crystal, symmetry, system, theory, remark, result
InB4NP4, "R3m, No. 160", -, r2SCAN, -, hole mass (harmonic mean over directions) 0.405 m_e
Mg4IrCu, I422, at 10 GPa, PET-OMAD-S (machine-learned potential), without LO-TO splitting, top optical phonon 353 cm⁻¹
Sn2Ge3S2Se3, "R3m, No. 160", at 1 GPa, PET-MAD-S 1.6 (machine-learned potential), -, lowest optical phonon at the zone centre (negative if imaginary) 38.87 cm⁻¹
ZrO, P-62m, on the lattice of TiO, MS2, -, density of states within about 0.2 eV of the Fermi level 0.043 states/eV per atom
SiGe, "P3m1, No. 156", at 3 GPa, LDA, -, lowest optical phonon at the zone centre (negative if imaginary) 58.98 cm⁻¹
LiSb3O4Cl2, "Amm2, No. 38", +3% (100) biaxial strain, PBEsol, -, "energy relative to the unstrained cell 11.25 meV/atom; mean in-plane stress, positive in tension 3.394 GPa"
TiOsTe, F-43m, -, GW (G0W0@r²SCAN), -, computed band gap 0.75 eV
Y2Ni2Si, "Immm, No. 71", -, LDA, -, density of states within about 0.2 eV of the Fermi level 0.727 states/eV per atom